{"compound": "cubic V3Si", "method": "rev-vdW-DF2", "lowest q = 0 optical phonon frequency ν_opt (minus sign if imaginary) [cm⁻¹]": 87.36}
{"compound": "CuAlSTe", "space_group": "Cc, monoclinic", "system": "ε_biax = +3% in the (001) plane, all other strains zero", "method": "r²SCAN", "static k value": 10}
{"compound": "Hf4Pd", "space_group": "I4/mmm", "method": "PBEsol", "remark": "without LO-TO splitting", "highest optical phonon frequency at Γ [cm⁻¹]": 147}
{"compound": "Zn2SSe", "space_group": "P3m1, trigonal", "system": "pressure: 2 GPa", "method": "HSE06", "computed bandgap energy [eV]": 2.8}
{"compound": "GaAl3PAs3", "space_group": "Cm, monoclinic", "system": "keeping the GaAl3PSb3 lattice", "method": "HSE06", "computed Eg^dir [eV]": 1.131}
{"compound": "wurtzite ZnSe", "method": "r²SCAN", "κl,avg (300 K) [W m⁻¹ K⁻¹]": 18.02, "κph(300 K) perpendicular to the c axis [W m⁻¹ K⁻¹]": 17.83, "c-axis phonon thermal conductivity κph at T = 300 K [W m⁻¹ K⁻¹]": 18.41, "directionally averaged lattice thermal conductivity at 300 K without isotope scattering [W m⁻¹ K⁻¹]": 19.08, "measured": "ZnSe (F-43m): thermal conductivity 0.19 W/(cm K), or 19 W/(m K) (300 K, lattice part); ZnSe (cubic, F-43m): thermal conductivity 18 W/(m K) (single crystal); ZnSe (sphalerite, F-43m): thermal conductivity 19 W/(m K)"}
{"compound": "VTa2Nb2", "space_group": "C2/m, monoclinic", "method": "r²SCAN", "avg. NN distance at the V site (14 neighbors) [Å]": 2.978}
{"compound": "AlB2-type ZrB2", "space_group": "P6/mmm, hexagonal", "system": "shear strain of +2.25% between the [11-20] and [1-100] directions", "method": "HSE12+SOC", "electronic DOS in a window of about ±0.2 eV centered on the Fermi energy [states/eV per atom]": 0.077, "elastic strain energy [meV per atom]": 4.588, "shear stress component [GPa]": 6.478}
{"compound": "LaFeCo2", "space_group": "C2/m, monoclinic", "method": "AM05", "net spin moment [Bohr magnetons per atom]": 0.9}
{"compound": "HfP2", "space_group": "P6/mmm", "method": "WC", "electronic DOS in a window of about ±0.2 eV centered on the Fermi energy [states/eV per atom]": 0.618, "average band velocity magnitude at EF [10⁵ m/s]": 7.535}
{"compound": "In2Ga2Al3P7", "space_group": "R3m", "method": "PBEsol", "E_form [eV per atom]": -0.4}
{"compound": "ZrTiPd", "space_group": "Cmcm, orthorhombic", "method": "PBEsol", "cell volume per atom [Å³ per atom]": 18}
{"compound": "Hf2GaBi3", "space_group": "P-4m2", "system": "-3% biaxial strain in the (001) plane", "method": "PBEsol", "lowest q = 0 optical phonon frequency ν_opt (minus sign if imaginary) [cm⁻¹]": 65.05}
{"compound": "CaNi2Sn2O7", "space_group": "I4/mmm", "method": "rigid-ion Morse (force field)", "remark": "not the ground state", "incompressibility [GPa]": 159}
{"compound": "Zn4SSeTe2", "space_group": "I-42m, tetragonal", "method": "PBEsol", "me* [m0]": 0.10}
{"compound": "Ca4BiTe2Br", "space_group": "I4/mmm, tetragonal", "method": "LDA", "lowest q = 0 optical phonon frequency ν_opt (minus sign if imaginary) [cm⁻¹]": 52.92}